Simulation summary

DFT-r2SCAN predicts that CuRhSi2Zr (I-4m2, #119) has a computed energy gap of 0.00 eV. HSE06+D3(BJ) gives OS2Sb2 (P4/nmm, #129) a computed energy gap of 0.46 eV. DFT-PBEsol gives Cd2SSeTe2Zn2 (Amm2, #38) a computed energy gap of 0.45 eV. DFT-HSE06 gives Y2Zn2Al (P4/mbm) a computed energy gap of 0.00 eV. HISS+SOC predicts that BiIn (Pmmn, #59) has a computed energy gap of 0.00 eV. DFT-HSE06 predicts that the (11-20) surface of Ag2Cu3Pt (R3m, #160) (5.4 Å thick film) has a computed energy gap of 0.00 eV. AM05 gives Mg3Zn2CdS3Se3 (Cm) a computed energy gap of 1.89 eV. WC gives the (100) surface of AgCu2Ni (I4/mmm, #139) (5.6 Å thick film) a computed energy gap of 0.00 eV. HISS+SOC predicts that the (100) surface of AgBiF2S (Cmcm, #63) (5.7 Å thick film) has a computed energy gap of 3.75 eV. In the lab, ZnSe0.5Te0.5 (alloy, F-43m) shows a band gap of 2.3 eV. DFT-HSE06 predicts that Zn2SeTe (I-42m) has a computed energy gap of 2.13 eV. DFT-r2SCAN gives W3Si5Ge (C2) (remark: doubtful: the gap is so narrow that the bands may be crossed or inverted) a computed energy gap of 0.08 eV. DFT-HSE06 predicts that Ca6HfS2Se6 (I4/mmm, #139) has a computed energy gap of 2.86 eV. DFT-HSE06 gives the (010) surface of Ba2CaMoO6 (C2/m) (8.8 Å film) a computed energy gap of 3.25 eV. HSEsol gives the (100) surface of Ca2IrLa (Pnma, #62) (3.8 Å thick film) a computed energy gap of 0.00 eV. DFT-PBEsol predicts that the (010) surface of CrN6Ti5 (C2/m, #12) (13.3 Å thick film) (remark: not the ground state) has a computed energy gap of 0.00 eV. GAM gives the (101) surface of CoFePd4 (P4/mmm, #123) (10.5 Å thick film) a computed energy gap of 0.00 eV. Measurements on bulk PdPS (Pbcn) find an optical gap of 1.38 eV (single crystal, 298 K, optical transmission). rMS-RPBEl gives the (001) surface of PdPS (P213) (11.6 Å film) (remark: doubtful: the gap is so narrow that the bands may be crossed or inverted) a computed energy gap of 0.11 eV. BEEF-vdW gives Co2Pt (I4/mmm, #139) a computed energy gap of 0.00 eV. HISS predicts that PdRh4Ti5 (P4/mmm, #123) has a computed energy gap of 0.00 eV. DFT (LDA) gives the (11-20) surface of AlC2SbZr4 (P-6m2, #187) (5.0 Å thick film) a computed energy gap of 0.00 eV. DFT-HSE06 predicts that the (101) surface of La3Zn2 (I4/mmm, #139) (3.7 Å thick film) has a computed energy gap of 0.00 eV. DFT-HSE06 predicts that CoPt6Rh2Sc3 (C2/m, #12) has a computed energy gap of 0.00 eV. DFT-HSE06 gives a (001) surface slab of As2BaIr (thickness t ≈ 11 Å (ordered-cell indices)) a computed energy gap of 0.00 eV. DFT-HSE06 gives the (010) surface of Ca2Fe2Ge2N (C2/m, #12) (5.9 Å thick film) a computed energy gap of 0.00 eV.